First-principles data

Q: What does PBEsol+DMFT give for the (0001) surface of Ta3W4Mo2 (space group P-3m1) (16.5 Å film)?
A: The highest long-lived on-site d-electron moment in the paramagnetic (PM) phase is 0.075 Bohr magnetons, the largest instantaneous d-shell moment m_inst is 1.748 Bohr magnetons and the QP mass enhancement is 1.019.

Q: What does PBEsol+DMFT give for a zirconium-on-tantalum substitution (ZrTa) in TaFe4Zn intermetallic (space group F-43m) (1 out of 4)?
A: The highest long-lived on-site d-electron moment in the paramagnetic (PM) phase is 1.053 Bohr magnetons and the largest instantaneous d-shell moment m_inst is 2.027 Bohr magnetons.

Q: What does PBEsol+DMFT give for Sr2HfCoO6 (strontium hafnium cobalt oxide) (space group I4/mmm)?
A: The highest long-lived on-site d-electron moment in the paramagnetic (PM) phase is 0.990 Bohr magnetons and the largest instantaneous d-shell moment m_inst is 1.530 Bohr magnetons.

Task: estimate the PBEsol+DMFT result for a neutral silver interstitial (Ag_i) in AgCr4AlS8 (silver chromium aluminum sulfide) (space group F-43m) (cell size N_atoms = 28) (remark: not the ground state).
Answer: highest long-lived on-site d-electron moment in the paramagnetic (PM) phase 3.355 Bohr magnetons and largest instantaneous d-shell moment m_inst 3.545 Bohr magnetons

Task: estimate the PBEsol+DMFT result for AgCo4MnTe8 (space group F-43m).
Answer: highest long-lived on-site d-electron moment in the paramagnetic (PM) phase 3.851 Bohr magnetons and largest instantaneous d-shell moment m_inst 3.947 Bohr magnetons

Task: estimate the PBEsol+DMFT result for MoPd2 intermetallic (space group I4/mmm).
Answer: highest long-lived on-site d-electron moment in the paramagnetic (PM) phase 0.144 Bohr magnetons and largest instantaneous d-shell moment m_inst 1.812 Bohr magnetons

Q: What does PBEsol+DMFT give for the (110) face of YPdNiIn intermetallic (space group F-43m) (d_slab = 4.6 Å)?
A: The highest long-lived on-site d-electron moment in the paramagnetic (PM) phase is 0.051 Bohr magnetons, the largest instantaneous d-shell moment m_inst is 0.976 Bohr magnetons and the QP mass enhancement is 1.115.

Task: estimate the PBEsol+DMFT result for Hf2MnIn intermetallic (space group P4/mmm).
Answer: highest long-lived on-site d-electron moment in the paramagnetic (PM) phase 0.162 Bohr magnetons, largest instantaneous d-shell moment m_inst 1.778 Bohr magnetons and QP mass enhancement 1.120

Q: What does PBEsol+DMFT give for Co3Ag2Cu3 (space group P3m1)?
A: The highest long-lived on-site d-electron moment in the paramagnetic (PM) phase is 1.252 Bohr magnetons and the largest instantaneous d-shell moment m_inst is 1.755 Bohr magnetons.

Task: estimate the PBEsol+DMFT result for a rhodium-on-titanium substitution (RhTi) in geikielite (magnesium titanium trioxide) (1 out of 8).
Answer: highest long-lived on-site d-electron moment in the paramagnetic (PM) phase 0.811 Bohr magnetons and largest instantaneous d-shell moment m_inst 1.405 Bohr magnetons

Task: estimate the PBEsol+DMFT result for NbNi intermetallic (space group P4/mmm).
Answer: highest long-lived on-site d-electron moment in the paramagnetic (PM) phase 0.111 Bohr magnetons, largest instantaneous d-shell moment m_inst 1.744 Bohr magnetons and QP mass enhancement 1.266

Task: estimate the PBEsol+DMFT result for neutral antisite niobium on the palladium sublattice (NbPd) in NbFe2Pd intermetallic (space group P4/mmm) (cell size N_atoms = 32).
Answer: highest long-lived on-site d-electron moment in the paramagnetic (PM) phase 1.179 Bohr magnetons and largest instantaneous d-shell moment m_inst 2.108 Bohr magnetons